DFT results

[MACE-MPA-0 (machine-learned potential)] NaCaCdInBr6 (R3): bulk elastic modulus = 21 GPa
[r2SCAN meta-GGA] ScCdNi4 (F-43m), under uniaxial strain of +2% in the [001] direction, other dimensions fixed (remark: without LO-TO splitting): top zone-centre optical mode = 329 cm-1
[rVV10] Hf2Sn3S10 (P-3m1), [11-20]–[0001] shear strain: +1.8% (remark: without LO-TO splitting): top zone-centre optical mode = 337 cm-1
[r2SCAN meta-GGA] ordered Ta0.5Nb0.5BiO5 (Amm2): crystal density = 5.594 g/cc, average distance from each atom to its closest neighbor = 1.920 angstrom, lattice parameter a = 7.226 angstrom, b-axis lattice constant = 7.224 angstrom, c-axis length = 9.687 angstrom, mean distance d_avg of the 5 nearest atoms from the Bi site = 2.042 angstrom